Pca2_1 ZrO2 (101) slab in vacuum (8 cation layers), polar c axis, 2 O replaced with F (2 F per O) on each face of a 37 Å² surface cell; r2SCAN+rVV10 (remark: not checked against measurements; it may have no barrier to the lower form; only metastable; the k-mesh can miss a band edge); ionization energy I at the face with positive polarization charge 7.37 eV; ionisation potential at the negatively polarised face 9.82 eV; E_vac − E_CBM at the positive polar face 3.89 eV; depth of the conduction band minimum below the vacuum level of the negative polar face 6.34 eV; calculated E_gap (counting any surface states) 3.48 eV
freestanding Hf0.5Zr0.5O2 membrane with (112) faces and 8 cation layers, derived from the tetragonal P42/nmc polymorph, indices defined for lattice constants 3.6, 3.6, 5.2 Å, hafnium and zirconium occupying alternate planes, double-sided adsorption with 1 H2O per side in a 37 Å² cell; one-shot HSE06 on r2SCAN+rVV10 orbitals and geometries (remark: this method missed its lab check; it may have no barrier to the lower form; sensitive to the arrangement of H; only metastable; the k-mesh can miss a band edge); ionisation energy I from bulk Ev at the face with higher E_vac 8.70 eV; E_vac − E_VBM(bulk) on the side with the lower vacuum level 8.49 eV
Pca2_1 HfO2 (111) slab in vacuum (2 cation layers), polar axis along c, 4 H2O adsorbed on each surface per 45 Å² cell; HSE06 on r2SCAN+rVV10 geometries (remark: not checked against measurements; some molecules are loosely bound and turn easily; sensitive to the arrangement of H; the k-mesh can miss a band edge); ionization energy I at the face with positive polarization charge 6.39 eV; ionisation potential at the negatively polarised face 6.83 eV; E_vac − E_CBM at the positive polar face 0.96 eV; depth of the conduction band minimum below the vacuum level of the negative polar face 1.40 eV; calculated E_gap (counting any surface states) 5.43 eV